First-principles data

isolated slab with 6 metal-atom layers built from bulk ferroelectric Pca21 Hf0.5Zr0.5O2 in the (001) orientation, polar axis c, Hf and Zr in alternate planes, 1×2 cell, with 2 × (OH⁻ added on the positive face and H⁺ added on the negative face), doped with 1 Ce for Hf per 53 Å² cell, dopants in the outermost cation layer at the polarization's positive face
functional: one-shot HSE06 on r2SCAN+rVV10 orbitals and geometries
remark: the same calculation in r2SCAN+rVV10 missed its lab check
segregation energy of cerium relative to the middle of the film, negative if favourable: -0.685 eV per Ce